| Formula | Symmetry | Case | Theory | Remark | Result |
|---|---|---|---|---|---|
| SbPO4 | P21/m | - | BEEF-vdW | - | magnetic moment 0.0 μB per atom |
| LiCu2I3 | Imm2 | gap: HSE06, wavelength: 589, thickness: 500 | an independent-particle absorption spectrum with spin-orbit coupling (PBE, with HSE06's shift) | - | calculated height of the onset of absorption above the band gap with spin-orbit coupling 0.05 eV; spread of the onset of absorption between polarisations with spin-orbit coupling 0.05 eV; absorption coefficient at 589 nm with spin-orbit coupling 0.00 per μm; limiting solar efficiency of a film 500 nm thick with spin-orbit coupling 2.5 %; refractive index at 589 nm with spin-orbit coupling 2.24; birefringence at 589 nm with spin-orbit coupling 0.032 |
| U2N2BrCl | P4mm | - | r2SCAN | - | formation energy -1.9 eV per atom |
| Pb(AsF6)F3 | C2/c | - | optB86b-vdW | - | formation energy -2.0 eV per atom |
| TlCd2Cl7 | R-3m | - | r²SCAN+rVV10 | - | formation energy -1.1 eV per atom |
| La2SbI2 | P-3m1 | - | vdW-DF-cx | - | volume 38 Å³ per atom |
| CsBaPd4As4(001) surface | P4/mmm | - | r2SCAN | - | work function 1.2 eV |
| potassium manganate(V) (K3MnO4) | I-42m | - | r²SCAN+U | - | volume 18 Å³ per atom |
| chabazite-type SiO2 with 12 bridging CH2 groups | - | - | Our DFT code (PBE-D3) | - | refractive index 1.526; static permittivity 3.31; density 1.43 g/cm³ |
| Y2NiBr(100) surface | Pnma | - | r²SCAN+rVV10 | - | work function 3.6 eV |
| Si: the Si(001) surface with 3 F added, structure bff589 | - | - | Our DFT code (PBEsol) | - | energy from the start -1.06 eV |
| CsPt2Au(001) surface | C2/m | another cut of the same face | r2SCAN | - | surface energy 0.7 J/m² |
| LaScSe3(100) surface | Pnma | - | r²SCAN+rVV10 | - | surface energy 0.8 J/m² |
| Li4Be2CO2 | P-3m1 | - | r2SCAN | - | density 2.20 g/cm³; energy above competing phases 115 meV/atom; cohesive energy 4.33 eV/atom |
| Pd3ThSe4 | Pm-3n | - | r²SCAN+rVV10 | - | formation energy -0.9 eV per atom |
| β-lithium metastannate | - | - | r2SCAN | - | calculated least direct gap 4.26 eV |
| InAlS3 | C2/m | - | r2SCAN | - | calculated band gap 1.6 eV |
| BaBAsO5 | P3121 | - | r2SCAN | - | magnetic moment 0.0 μB per atom |
| Mo2N3(13-1) surface | C2/m | - | r2SCAN | - | surface energy 2.6 J/m² |
| EuZn2P2 | P-3m1 | - | r2SCAN | - | density 5.82 g/cm³; energy above competing phases -90 meV/atom; cohesive energy 3.24 eV/atom; states at Fermi level 0.13 per eV per atom |
| Ba2ZnO3 | Immm | - | r2SCAN | - | calculated band gap 1.2 eV |
| Ca2Hf5Be12 | R-3m | nonmagnetic calculation | r2SCAN | - | formation energy -0.1 eV per atom |
| YPt2 | P63/mmc | - | r2SCAN | - | formation energy -1.1 eV per atom |
| Pt-terminated Pt/Co bilayer on Ru(0001) at 200 °C and an imposed strain ε = −2% | - | - | VASP (RPBE) | - | d-band centre -2.62 eV; lowest exchange energy with the second layer 0.41 eV; C-O stretch of atop CO 2063 cm⁻¹; desorption temperature 132 K |
| beryllium-doped GaP with a dopant concentration of 10^15.6 cm⁻³, grown at 900 °C and anion share 0 | - | - | VASP (PBEsol with hybrid band edges) | - | log10 of the holes per cm³ 15.60; acceptor level 0.0392 eV; supersaturation -1.43 eV |
| La3Rh4As4 | Pmmm | - | r2SCAN | - | energy above competing phases 15 meV/atom; states at Fermi level 0.29 per eV per atom |
| sodium-doped SnSe with a dopant concentration of 10^17.5 cm⁻³, grown at 480 °C and anion share 1 | - | - | Our DFT code (r²SCAN) | - | log10 of the holes per cm³ 19.96; acceptor level 0.00104 eV; log10 of the compensating charge per cm³ 13.29; supersaturation -0.525 eV |
| CsLi2H3 | Cmcm | - | r2SCAN | - | magnetic moment 0.0 μB per atom |
| NiPtSn2 | P-6m2 | - | r2SCAN | - | formation energy -0.4 eV per atom |
| ThCo2GaGe | P4/nmm | - | r2SCAN | - | density 9.81 g/cm³; cohesive energy 4.88 eV/atom |
| Yb2Th3 | P-3m1 | - | r²SCAN+rVV10 | - | formation energy 0.0 eV per atom |
| Fe2PdS6 | P21/c | - | r²SCAN+rVV10 | the magnetic order is undecided | largest atomic moment 0.11 μB; magnetisation 0.02 T; size of the spin polarisation at Fermi level 43 %; lead of parallel spins over the best other order 2 meV per magnetic atom |